{"formula": "AlH2(acac)* on Ru(0001)", "case": "acac: acetylacetonate", "xc": "detailed balance with unit sticking on RPBE//rev-vdW-DF2", "remark": "the same calculation in rev-vdW-DF2 missed its lab check on binding energies", "log10 of the desorption rate constant in s⁻¹ (200 °C)": -4.2, "log10 of the desorption rate constant in s⁻¹ (300 °C)": -0.4, "log10 of the desorption rate constant in s⁻¹ (400 °C)": 2.3}
{"formula": "1,3-c-C6H8 adsorbate on Mo(321)", "case": "chd: 1,3-cyclohexadiene", "xc": "detailed balance with unit sticking on optB88-vdW//rev-vdW-DF2", "remark": "the same calculation in rev-vdW-DF2 missed its lab check on binding energies", "log10 of the desorption rate constant in s⁻¹ (200 °C)": -12.7, "log10 of the desorption rate constant in s⁻¹ (300 °C)": -7.4, "log10 of the desorption rate constant in s⁻¹ (400 °C)": -3.8}